{"compound": "one N atom replacing one O atom in amorphous In-Ga-Zn oxide (In:Ga:Zn atomic ratio 2:1:3)", "method": "HSE", "remark": "a learned potential made the glass; not checked against measurements, and a related check on crystals missed", "site-to-site standard deviation of the +1/-1 thermodynamic transition level [eV]": 0.33, "width (standard deviation) of the distribution over sites of VBM-referenced (+1/-1) transition levels [eV]": 0.30}
{"compound": "methylated amorphous SiO₂ as a model for SiOCH, with 2.8 Si–CH₃ nm⁻² and 1.4 OH nm⁻²", "system": "reaction C3H9OSi* + H* → C3H10OSi at a full inhibitor layer of (diethylamino)trimethylsilane (bound by SiMe3(NEt2) + H* → SiC3H9* + C4H11N; 0.7 per nm²), 1.45 nm² periodic slab model", "method": "r²SCAN+rVV10", "remark": "this method missed its lab check on layers' densities and losses; from a constrained structure, not a true saddle; one patch of a glass that a learned potential made; the products lie above the transition state; the saddle may be that of another motion; the slab may have a lower form", "activation energy Ea [eV]": 5.70}
{"compound": "monoclinic hafnia", "space_group": "P2₁/c", "system": "pair made of N substituting for O and C substituting for O, charge 0, spin 1/2, on the O site with 4 Hf at a mean 2.20 Å and the O site with 3 Hf at a mean 2.08 Å, about C1 symmetry, nucleus: O with 3 Hf at 2.02 to 2.14 Å, 3.1 Å from the atom with the most spin", "method": "PBEsol on HSE06 geometries", "remark": "this charge is never the stable one", "¹⁷O Fermi contact term [MHz]": -3.33, "¹⁷O dipolar hyperfine coupling T (A∥ = a_iso + 2T) [MHz]": -1.85, "¹⁷O quadrupole coupling constant [MHz]": -0.72, "integrated spin magnetization in the atom's Voronoi volume [electrons]": 0.018}
{"compound": "one ruthenium atom on free-standing monolayer 1H-WS₂ with a vacancy of one tungsten and all its six sulfur neighbours", "method": "RPBE on r²SCAN+rVV10 geometries", "remark": "the same calculation in r2SCAN+rVV10 missed its lab check; the empty opening is metastable", "binding energy at the most stable site, relative to the free atom (positive = bound) [eV]": 7.01, "ΔE_min (ref. adatom on pristine sheet) [eV]": -5.09}
{"compound": "single Mo adatom on W(110) with Pd in a quarter of its top layer", "method": "r²SCAN+rVV10", "remark": "the added element's arrangement is assumed", "d_min(adatom–W) at the lowest-energy adsorption site [angstrom]": 2.40, "adatom height at the lowest-energy site, relative to the outermost atom of the clean surface [angstrom]": 1.74, "Bader charge at the most stable site [e]": 0.01, "Hirshfeld spin moment (absolute value) of the adsorbed atom at its global-minimum adsorption site [μB]": 0.00}
{"compound": "β-Si3N4(0001) with 6.0 NH2 and 6.0 NH per nm²", "system": "F atom (in F4H2MoN; bonded to Mo; accepting an H bond from N; one of 3 alike) of the adsorbed product of the step N-MoF5* + NH3 → N-MoF4(NH2)* + HF (earlier: MoF6 binds at N-H and loses F as HF), coverage 0.67 per nm²", "method": "HSE06 ΔSCF on r²SCAN+rVV10 geometries", "remark": "its lab check passed, but had no case like this; the product may have lower forms", "BE(F 1s) relative to E_vac of the surface prior to adsorption (single-line experimental calibration) [eV]": 687.67}
{"compound": "the gas-phase dissociative ionization e⁻ + CHI3 → CI3 + H⁺ + 2 e⁻", "method": "ωB97M-V//ωB97X-D3(BJ)", "thermochemical threshold Eth(0 K) [eV]": 17.35}
{"compound": "amorphous oxide with a metal composition of In:Ga:Zn = 3:2:1", "system": "O atom (bonded to 1 In, 2 Ga and 1 Zn at 1.95 to 2.31 Å), pristine structure from quench run 2", "method": "HSE06 on r²SCAN geometries", "remark": "such values missed their lab check; a learned potential made the glass", "¹⁷O quadrupole coupling C_Q (eQV_zz/h) [MHz]": 3.24}